DFT results

With r²SCAN+D3(BJ)-ATM, we obtain for double perovskite K2LiAlH6 (at 4.5 gigapascals) a static εr of 7.
With r²SCAN+rVV10, we obtain for tetragonal Li2Bi2O2SSe (P4mm) a formation enthalpy of -1.3 eV per atom.
Calculations on Ir4PdPt3 (I4/mmm) with PET-OMat-S (machine-learned potential) (remark: without LO-TO splitting) yield a maximum zone-center phonon frequency (no LO-TO splitting) of 213 1/cm.
Calculations on tetragonal Sr4Ir4AlGaSi2 (I4mm) with LDA yield a volume of 22 Å³ per atom.
Calculations on VS (Pnma) (+2.25% shear strain between [001] and [100]) with PET-OMAD-S (machine-learned potential) (remark: without LO-TO splitting) yield a maximum zone-center phonon frequency (no LO-TO splitting) of 413 1/cm.
Calculations on trigonal Sc2O2Se (P-3m1) with PET-OMAD-S (machine-learned potential) yield a volume of 14 Å³ per atom.
Calculations on monoclinic K3MgCuBiO6 (C2) with LDA (remark: doubtful: the run may have ended in a false, metastable or unconverged electronic or spin state) yield a magnetic moment of 0.0 Bohr magnetons per atom.
With r²SCAN, we obtain for TiNb4 (R-3m) a phonon contribution to the basal-plane electrical resistivity at 300 K of 51.84 uOhm cm, a c-axis electron-phonon resistivity at 300 K of 59.01 uOhm cm, an EPC constant λ of 1.502 and an electronic MFP λe (T = 300 K) of 1.530 nm.